- Mo(NMe2)4 adsorbed on bare Ru(0001), undissociated, 0.99 molecules/nm²: rev-vdW-DF2 shortest Mo-Ru bond length between adsorbate and surface 2.59 angstrom